DFT results

## Si40C44H60 model of a-SiC:H at 42 at% H, reaction Si-C + H2S → Si-SH + H-C of one molecule with one Si-C bond, at one 1.89 Å bond picked for a low product, with the attacked Si bonded to 4 C, and the leaving C to 1 H and 3 Si at angles of 84°, 113° and 116° to the bond, with the molecule beside it, before it reacts
r²SCAN+rVV10 results
remark: the glass is a bond-switching model
interatomic distance from the attacked Si center to the leaving-group C: 1.89 Å
separation between the Si under attack and the incoming molecule's S: 5.86 Å
S(molecule)–H(transferred) distance: 1.34 Å
d(C_leaving–H_transferred): 6.68 Å

## organosilicate glass (SiCOH) with 25% of the bridging O atoms replaced by CH2 (Si32C16O48H32 supercell), reaction Si-C + HBr → Si-Br + H-C of one molecule with one Si-C bond, cleavage product of one typical scissile bond (1.85 Å), from attack at Si bearing 2 O and 2 C, leaving-group C attached to 2 H and 2 Si at 109°, 109° and 110° to the original bond
r²SCAN+rVV10 results
remark: the glass is a bond-switching model
interatomic distance from the attacked Si center to the leaving-group C: 3.34 Å
separation between the Si under attack and the incoming molecule's Br: 2.25 Å
Br(molecule)–H(transferred) distance: 2.46 Å
d(C_leaving–H_transferred): 1.08 Å